Formula  Space group  Functional  Remark  Logarithmic derivative of the magnetic moment with respect to volume  Inverse volume compressibility [GPa]
CeIr2Si  I41/amd, no. 141  r²SCAN  -  2.20  169
AgCu3Cr8Se16  R3m  r²SCAN  -  0.58  77.9
La5Ga2Si  I4/mcm, no. 140  r²SCAN  -  3.47  47.3
Cu3Mo2O9  Pnma  r²SCAN  -  0.15  46.8
TiNbMnRh  P4mm, no. 99  r²SCAN  -  1.54  151
La2Ni9Ga  Cmmm, no. 65  r²SCAN  -  2.34  142
MnPt5Bi  P4/mmm  r²SCAN  -  0.34  172
W2Ni3Si  P63/mmc, no. 194  r²SCAN  -  2.71  286
Ti12TaSn3  Pmmm, no. 47  r²SCAN  -  2.15  116
Ti2Ge  Pnma  r²SCAN  -  4.95  127
Ba3Mn2TaO9  C2/m, no. 12  r2SCAN+U  -  0.51  151
CrPt5Sb  P4/mmm, no. 123  r²SCAN  -  0.46  201
MnAuSb2  Pm  r²SCAN  -  0.47  69.9
HfZr3V8  R3m, no. 160  r²SCAN  -  3.45  105
GdPdIn  P-62m, no. 189  r²SCAN  -  0.09  92.1
Co4Ga3Sn  R-3m, no. 166  r²SCAN  -  2.16  164
MnFeRu4Ga2  P4/mmm, no. 123  r²SCAN  -  1.00  230
Ti2NiRu  P4/mmm, no. 123  r²SCAN  -  2.27  193
Ni2CuAgN  P4/mmm, no. 123  r²SCAN  -  3.74  191
Ba6Co2ON6  R-3  r²SCAN  -  0.08  54.0
Ti6Sb2S  P-62m, no. 189  r²SCAN  -  3.23  131
LiSmEu2O4  Pnma  r²SCAN  4f moments left out  0.02  101
ScMn6GaGe5  P-6m2  r²SCAN  -  1.00  130
MnFe  Pmma  r²SCAN  -  0.59  106